DFT results

CH3NC(CH3)NCH adsorbed on NiAl(110) exposing both Al and Ni atoms; rev-vdW-DF2 (remark: this method missed its lab check); formation energy (gas-phase references: CH4, NH3, H2) 4.31 eV
GaN, Ti_Ga, most stable configuration of each charge state; r2SCAN (remark: not checked against measurements); lowest principal value of the force dipole tensor at defect charge q = +1, Fermi level at the top of the valence band (positive when it dilates the crystal) -0.6 eV; intermediate principal value of the force dipole tensor (elastic dipole, positive for dilation of the crystal) in the +1 charge state, EF at the valence band top 4.2 eV; P1 in the +1 charge state for EF = Ev (elastic dipole principal values ordered P1 ≥ P2 ≥ P3, positive for dilatation of the crystal) 4.2 eV
the reaction CH3OH* → CH3O* + H* on Ru(0001) precovered with 1.3 (EtCp) per nm², 1.59 nm² cell; RPBE//rev-vdW-DF2 (remark: the clean surface's cell may differ in width); difference in gas-referenced transition-state energy between the covered and clean surfaces (covered − clean) 0.12 eV
S at the Ir(111)/TaN(0001) coincidence interface with Ta-terminated WC-type TaN, most stable interstitial site, one solute atom per 1.02 nm², matched at 16:13 surface cells, rotated by 13.9°, TaN strained by 2.7% and 2.7%; r2SCAN (remark: not checked against measurements; an idealized interface, with no sites tried inside the TaN); ΔE_seg (bulk Ir substitutional reference, negative = exothermic segregation) -0.84 eV
amorphous-phase InGaZnO4, O atom (bonded to 1 Ga and 3 Zn; 2.77 Å from the defect) at interstitial H (charge -1; as a hydroxyl; nearest metals Zn at 2.4 Å, Zn at 2.4 Å, Zn at 2.4 Å, Zn at 2.9 Å and Zn at 3.0 Å); r2SCAN (remark: not checked against measurements; a learned potential made the glass; metals trap two of the electrons, and in HSE06 such forms are almost never as stable as charge +1; includes a lasting rearrangement of the glass; without the cell's charged background, about 0.2 eV higher per unit of positive charge; with the core hole its sign may differ); initial-state contribution to the O 1s binding energy shift from the average over O atoms in the defect-free film 0.49 eV; initial-state contribution to the O 1s binding energy shift, referenced to the same atom with no defect present 0.03 eV
theta-Al2O3, N_O-F_O complex, most stable configuration of each charge state; DD-r2SCAN (remark: the supercell may bias an open shell's anisotropy; not checked against measurements); dΔE_f/dε for (001) in-plane biaxial strain (positive in tension), q = +1, εF = 0 at the VBM -118 meV/%; strain coefficient of the formation energy for uniaxial stress along [100], tension positive, charge state q = +1, EF = VBM -20 meV/%
aqueous cleavage of the Si-N bond of SiF-NH at a corner of the cage Si4(NH)6, whose other corners bear H (a cluster model of silicon nitride) by acid hydrolysis with H3O⁺, associative pathway, 3 additional explicit waters, etchant concentration 1 mol/L; PBE0-D3(BJ)/SMD//B3LYP-D4 (remark: this method missed its lab check; the change with temperature is unreliable; ωB97M-V's Si-N barriers are far below those from measured etch rates); log₁₀(k_TST/s⁻¹) per bond (80 °C, [etchant] = 1 M) 9.3; log₁₀(k_TST/s⁻¹) per bond (160 °C, [etchant] = 1 M) 8.1
the reaction Al(CH3CH(CH2)CH3)Cl* → AlCl* + CH3CH(CH2)CH3* on Al-terminated RuAl(100); optB88-vdW//rev-vdW-DF2 (remark: this method puts whole depositions too far uphill); ΔE of reaction with adsorbates at infinite separation 0.29 eV